Calculated properties

Formula & System & Method & Remark & Result \\
\hline
amorphous GeSe$_{2}$ network & reaction Se-Se + HBr → Se-Br + H-Se of one molecule with one Se-Se bond, at one 2.41 Å bond picked for a low transition state, with the attacked Se bonded to 1 Ge and 1 Se, and the leaving Se to 1 Ge and 1 Se at an angle of 86° to the bond & transition-state theory on r2SCAN+rVV10 & not checked against measurements; a learned potential made the glass; may be several orders of magnitude too high; no tunnelling or back reaction & log10 of the rate constant in s⁻¹ from the pre-reaction complex at 25 °C -5.4; log10(r/s⁻¹) for the per-bond rate r at 25 °C and an equilibrium gas pressure of 1 bar -8.0 \\
amorphous Si2N2O & reaction Si-N + CH3OH → Si-OCH3 + H-N of one molecule with one Si-N bond, at one 1.69 Å bond picked as typical, with the attacked Si bonded to 1 O and 3 N, and the leaving N to 3 Si at angles of 90° and 156° to the bond & transition-state theory on r2SCAN+rVV10 & not checked against measurements; a learned potential made the glass; other bonds change too; may be several orders of magnitude too high; includes the molecule's move from another atom, where it may react more easily; the attacked bond doesn't fully break; no tunnelling or back reaction & log10 of the rate constant in s⁻¹ from the pre-reaction complex at 25 °C -14.3 \\
H in-diffusion at Rh(211) (stepped surface) & H coverage 15.5 nm⁻² (11 atoms/cell), the most weakly held atom hopping from its lowest-energy site in the top 2.15 Å to its lowest-energy site 2.15–4.3 Å down, the rest remaining on the surface, no tunneling & BEEF-vdW + harmonic transition-state theory on rescaled rev-vdW-DF2 geometries and vibrations & not checked against measurements & log₁₀ k (T = 200 °C, k in s⁻¹) 7.6; log₁₀ k (T = 300 °C, k in s⁻¹) 8.5; log₁₀ k (T = 400 °C, k in s⁻¹) 9.2 \\
H in-diffusion at Ru(10-15) (stepped surface) & most weakly bound H of a 9.9 atoms/nm² adlayer (10 per cell), others left on the surface, from its most stable surface site to the most stable site up to 2.15 Å deep, no tunneling & RPBE + harmonic transition-state theory on rescaled rev-vdW-DF2 geometries and vibrations & not checked against measurements & log₁₀ k (T = 200 °C, k in s⁻¹) 1.0; log₁₀ k (T = 300 °C, k in s⁻¹) 3.1; log₁₀ k (T = 400 °C, k in s⁻¹) 4.6 \\
amorphous SiOC (9 at.% C, no H, modeled as Si$_{42}$C$_{10}$O$_{64}$) & reaction Si-O + CH3OH → Si-OCH3 + H-O of one molecule with one Si-O bond, at a typical Si–O–Si linkage of 134°, breaking bond 1.63 Å, target Si bonded to 4 O, leaving O to 2 Si & transition-state theory on r2SCAN+rVV10 & not checked against measurements; the glass is a bond-switching model; may be several orders of magnitude too high; no tunnelling or back reaction & log10 of the rate constant in s⁻¹ from the pre-reaction complex at 25 °C -21.0; log10(r/s⁻¹) for the per-bond rate r at 25 °C and an equilibrium gas pressure of 1 bar -21.0 \\
amorphous ZrSiO$_{4}$ network & reaction Zr-O + NH3 → Zr-NH2 + H-O of one molecule with one Zr-O bond, one typical reaction site, bond length 2.19 Å, first shell of the attacked Zr: 7 O, of the leaving O: 1 Si and 2 Zr at 102° and 105° to the bond & transition-state theory on r2SCAN+rVV10 & not checked against measurements; a learned potential made the glass; other bonds change too; may be several orders of magnitude too high; the search is unsure in glasses with a metal; includes the molecule's move from another atom, where it may react more easily; leaves out any barrier to the bond's final parting; no tunnelling or back reaction & log10 of the rate constant in s⁻¹ from the pre-reaction complex at 25 °C -11.5 \\
inward diffusion of H at the ferromagnetic Ni(111) surface & H coverage 10.5 nm⁻² (5 atoms/cell), the most weakly held atom hopping from its lowest-energy site in the top 2.15 Å to its lowest-energy site 2.15–4.3 Å down, the rest remaining on the surface, no tunneling & BEEF-vdW + harmonic transition-state theory on rescaled rev-vdW-DF2 geometries and vibrations & not checked against measurements & log₁₀ k (T = 200 °C, k in s⁻¹) 7.2; log₁₀ k (T = 300 °C, k in s⁻¹) 8.3; log₁₀ k (T = 400 °C, k in s⁻¹) 9.0 \\
outward diffusion of N at the Si-terminated C49-TiSi2(021) surface & axes a < c < b, 1.2 N atoms/nm², from its most stable site 2.37 to 4.73 Å deep to that up to 2.37 Å deep & rev-vdW-DF2 + harmonic transition-state theory & not checked against measurements; the real surface would probably be partly covered by its own adatoms & log₁₀ k (T = 200 °C, k in s⁻¹) 1.8; log₁₀ k (T = 300 °C, k in s⁻¹) 3.8; log₁₀ k (T = 400 °C, k in s⁻¹) 5.1 \\
near-surface diffusion of N deeper into Si/Ti-terminated TiSi(210) & axes b < c < a, the most weakly bound atom of an adsorbed layer of 5.1 N atoms/nm² (5 per cell), with the others left on the surface, from its most stable site on the surface to that up to 2.15 Å deep & r2SCAN+rVV10 + harmonic transition-state theory on rescaled rev-vdW-DF2 geometries and vibrations & not checked against measurements & log₁₀ k (T = 200 °C, k in s⁻¹) -0.1; log₁₀ k (T = 300 °C, k in s⁻¹) 2.2; log₁₀ k (T = 400 °C, k in s⁻¹) 3.8 \\
H penetration into Pd(111) & most weakly bound H of a 15.1 atoms/nm² adlayer (9 per cell), others left on the surface, from its most stable surface site to the most stable site up to 2.15 Å deep, no tunneling & RPBE + harmonic transition-state theory on rescaled rev-vdW-DF2 geometries and vibrations & not checked against measurements & log₁₀ k (T = 200 °C, k in s⁻¹) 8.8; log₁₀ k (T = 300 °C, k in s⁻¹) 9.5; log₁₀ k (T = 400 °C, k in s⁻¹) 10.1 \\
borosilicate glass with a 4:15 molar ratio of boron to silicon (model composition Si$_{30}$B$_{8}$O$_{72}$) & reaction Si-O + NH3 → Si-NH2 + H-O of one molecule with one Si-O bond, at one 1.63 Å bond picked for a low transition state and for a low product, with the attacked Si bonded to 4 O, and the leaving O to 1 B and 1 Si at an angle of 137° to the bond & transition-state theory on r2SCAN+rVV10 & not checked against measurements; the glass is a bond-switching model; may be several orders of magnitude too high; no tunnelling or back reaction & log10 of the rate constant in s⁻¹ from the pre-reaction complex at 25 °C 3.4; log10(r/s⁻¹) for the per-bond rate r at 25 °C and an equilibrium gas pressure of 1 bar -1.1 \\